First-principles data

We ran r2SCAN on orthorhombic Ni2In (Cmcm, orthorhombic) and found that its density is 9.498 g/cm³, its mean distance to the nearest neighbour is 2.551 Å, its lattice constant a is 3.569 Å, its lattice constant b is 11.59 Å, its lattice constant c is 3.927 Å and its shortest distance from Ni to another atom is 2.549 Å.
When CsRbAgBi (Amm2) is calculated with HSE06, the density is 5.148 g/cm³, the mean distance to the nearest neighbour is 3.349 Å, the lattice constant a is 6.864 Å, the lattice constant b is 11.57 Å, the lattice constant c is 8.698 Å and the shortest distance from Bi to another atom is 2.792 Å.
When tetragonal Ca4P2BrCl (I-4, tetragonal) is calculated with r2SCAN, the density is 2.046 g/cm³, the mean distance to the nearest neighbour is 2.766 Å, the lattice constant a is 6.334 Å, the lattice constant c is 13.66 Å and the mean distance from the Ca site to its 2 nearest neighbours is 2.714 Å.
We ran r2SCAN on cubic BiNiO3 (Pm-3m, cubic) and found that its density is 9.692 g/cm³, its mean distance to the nearest neighbour is 2.048 Å, its lattice constant a is 3.782 Å and its shortest distance from Bi to another atom is 2.674 Å.
We ran HSE06 on triclinic CaAsP2 (P-1, triclinic) and found that its density is 3.419 g/cm³, its mean distance to the nearest neighbour is 2.400 Å, its lattice constant a is 4.426 Å, its lattice constant b is 6.617 Å, its lattice constant c is 6.876 Å and its mean distance from the Ca site to its 10 nearest neighbours is 3.210 Å.
When monoclinic Y6ScGaN8 (P2/m, monoclinic) is calculated with HSE06, the density is 5.851 g/cm³, the mean distance to the nearest neighbour is 2.346 Å, the lattice constant a is 5.881 Å, the lattice constant b is 3.359 Å, the lattice constant c is 11.07 Å and the β of the conventional cell is 99.42 °.
We ran PBEsol on monoclinic Rb2PbHfSe4 (P2/m, monoclinic) and found that its density is 6.139 g/cm³, its mean distance to the nearest neighbour is 2.900 Å, its lattice constant a is 7.438 Å, its lattice constant b is 4.086 Å, its lattice constant c is 8.081 Å and its β of the conventional cell is 106.1 °.
When La3Cu (P4/mmm) is calculated with r2SCAN, the density is 6.501 g/cm³, the mean distance to the nearest neighbour is 3.275 Å, the lattice constant a is 3.683 Å, the lattice constant c is 9.043 Å and the shortest distance from Cu to another atom is 3.139 Å.
We ran r2SCAN on CoNi3Al4 (P4/mmm) and found that its density is 6.079 g/cm³, its mean distance to the nearest neighbour is 2.473 Å, its lattice constant a is 5.700 Å, its lattice constant c is 2.884 Å and its mean distance from the Co site to its 8 nearest neighbours is 2.468 Å.
We ran PBEsol on triclinic Hg2Zn3Se2STe2 (P1, triclinic) (P1 order with 54% unlike pairs) and found that its density is 6.595 g/cm³, its mean distance to the nearest neighbour is 2.471 Å, its lattice constant a is 7.285 Å, its lattice constant b is 8.391 Å and its lattice constant c is 9.391 Å.
When orthorhombic Cl (Pbca, orthorhombic) is calculated with rVV10, the density is 2.244 g/cm³, the mean distance to the nearest neighbour is 2.066 Å, the lattice constant a is 7.116 Å, the lattice constant b is 8.149 Å, the lattice constant c is 7.240 Å and the mean distance from the Cl site to its first shell of neighbours is 2.066 Å. As measured, Cl2 (solid, Cmce) has a density of 2.03 g/cm³ (solid state).
When tetragonal Sc3CoCu2 (P4/mmm, tetragonal) is calculated with PBEsol, the density is 5.579 g/cm³, the mean distance to the nearest neighbour is 2.731 Å, the lattice constant a is 3.154 Å, the lattice constant c is 9.604 Å and the mean distance from the Cu site to its 14 nearest neighbours is 2.947 Å.
We ran HSE06 on orthorhombic Na2Zn3Cd5P2As4 (Fmm2, orthorhombic) and found that its density is 5.154 g/cm³, its mean distance to the nearest neighbour is 2.694 Å, its lattice constant a is 8.567 Å, its lattice constant b is 8.679 Å, its lattice constant c is 20.21 Å and its mean distance from the Na site to its 20 nearest neighbours is 3.895 Å.
When tetragonal RuMnIr6 (P4/mmm, tetragonal) is calculated with PBEsol, the density is 19.84 g/cm³, the mean distance to the nearest neighbour is 2.684 Å, the lattice constant a is 3.796 Å, the lattice constant c is 7.604 Å and the mean distance from the Mn site to its 12 nearest neighbours is 2.684 Å.
We ran rev-vdW-DF2 on orthorhombic GeO (Cmce, orthorhombic) and found that its density is 4.888 g/cm³, its mean distance to the nearest neighbour is 1.955 Å, its lattice constant a is 4.497 Å, its lattice constant b is 4.779 Å, its lattice constant c is 11.21 Å and its mean distance from the Ge site to its 4 nearest neighbours is 2.166 Å.
When orthorhombic Zr2Nb2CN3 (Imm2, orthorhombic) is calculated with PBEsol, the density is 7.467 g/cm³, the mean distance to the nearest neighbour is 2.219 Å, the lattice constant a is 3.078 Å, the lattice constant b is 11.33 Å, the lattice constant c is 5.384 Å and the mean distance from the Nb site to its 6 nearest neighbours is 2.257 Å.
When monoclinic Sr2MgGeN (P21/m, monoclinic) is calculated with PBEsol, the density is 4.091 g/cm³, the mean distance to the nearest neighbour is 2.391 Å, the lattice constant a is 7.630 Å, the lattice constant b is 3.806 Å, the lattice constant c is 8.378 Å and the β of the conventional cell is 107.3 °.
We ran r2SCAN on orthorhombic BaGa2O4 (Pnma, orthorhombic) and found that its density is 6.453 g/cm³, its mean distance to the nearest neighbour is 2.063 Å, its lattice constant a is 9.475 Å, its lattice constant b is 3.035 Å, its lattice constant c is 12.20 Å and its mean distance from the Ba site to its 8 nearest neighbours is 2.726 Å.
We ran r2SCAN on tetragonal AgAuGaBO4 (I-4, tetragonal) and found that its density is 8.160 g/cm³, its mean distance to the nearest neighbour is 1.765 Å, its lattice constant a is 4.910 Å, its lattice constant c is 7.586 Å and its mean distance from the Au site to its 4 nearest neighbours is 2.372 Å.
When tetragonal CsRb2CoO4 (I-4m2, tetragonal) is calculated with HSE06, the density is 4.204 g/cm³, the mean distance to the nearest neighbour is 2.218 Å, the lattice constant a is 6.478 Å, the lattice constant c is 8.036 Å and the mean distance from the Co site to its 4 nearest neighbours is 1.743 Å.
When tetragonal Pt3Ag2Cu2 (I4mm, tetragonal) is calculated with r2SCAN, the density is 14.93 g/cm³, the mean distance to the nearest neighbour is 2.661 Å, the lattice constant a is 2.789 Å, the lattice constant c is 26.53 Å and the mean distance from the Pt site to its 12 nearest neighbours is 2.770 Å.
We ran PBEsol on orthorhombic CdZrO3 (Pnma, orthorhombic) and found that its density is 6.677 g/cm³, its mean distance to the nearest neighbour is 2.127 Å, its lattice constant a is 5.674 Å, its lattice constant b is 8.011 Å, its lattice constant c is 5.507 Å and its mean distance from the Cd site to its 8 nearest neighbours is 2.528 Å.
We ran r2SCAN on Zn2Pb5S5Se2 (Cm) and found that its density is 6.517 g/cm³, its mean distance to the nearest neighbour is 2.569 Å, its lattice constant a is 17.71 Å, its lattice constant b is 4.095 Å, its lattice constant c is 10.80 Å and its β of the conventional cell is 105.0 °.
When trigonal SrPb2Te3 (P-3m1, trigonal) is calculated with HSE06, the density is 6.848 g/cm³, the mean distance to the nearest neighbour is 3.285 Å, the lattice constant a is 4.655 Å, the lattice constant c is 11.43 Å and the mean distance from the Pb site to its 6 nearest neighbours is 3.276 Å.